We ran HSE06 on Co substituting for Mg in bridgmanite (MgSiO3) [Pnma] (1 in 8) and found that its substitutional energy is 2.88 eV. When a Ga atom occupying a Si lattice site (site 2 of 5) in GeSi5 [P-6m2, No. 187] (substitution level 1/40) is calculated with r²SCAN, the substitutional energy is 0.31 eV. When a Bi atom occupying a Te lattice site (next to 1 Be and 3 Zn) in Be2HgZnTe4 [P3m1, No. 156] (substitution level 1/16) is calculated with r²SCAN, the substitutional energy is 1.89 eV. We ran LDA on a S atom occupying a Ge lattice site in zincblende SiGe (substitution level 1/27) (remark: doubtful: it includes the strain energy of another functional's geometry) and found that its substitutional energy is 0.83 eV. We ran LDA on a Sn atom occupying an In lattice site (site 1 of 4) in In4GaAl2N7 [Cm, No. 8] (substitution level 1/8) (remark: doubtful: it includes the strain energy of another functional's geometry) and found that its substitutional energy is 0.75 eV. When Pb substituting for Ge in FeAl6Ge2 [P31m] (1 in 12) is calculated with MACE-MPA-0 (machine-learned potential), the substitutional energy is 1.09 eV. We ran PBEsol on a Fe atom occupying a Ti lattice site (site 1 of 2) in CrTiHfN3 [Cm, No. 8] (substitution level 1/6) and found that its substitutional energy is 3.77 eV. When a Lu atom occupying a Sc lattice site (8-fold site) in Sc3PtNi2 [P4/mmm, No. 123] (substitution level 1/12) is calculated with mBEEF (remark: doubtful: it includes the strain energy of another functional's geometry), the substitutional energy is 0.10 eV.